Ru2Al3 (I4/mmm), vacancy-assisted Zr migration, starting from an Zr_Ru–V_Ru pair, whose minimum-energy arrangement puts Zr on the Al sublattice; RPBE on r2SCAN geometries (remark: the same calculation in r2SCAN missed its lab check); Ea for diffusion at constant cv: 2.57 eV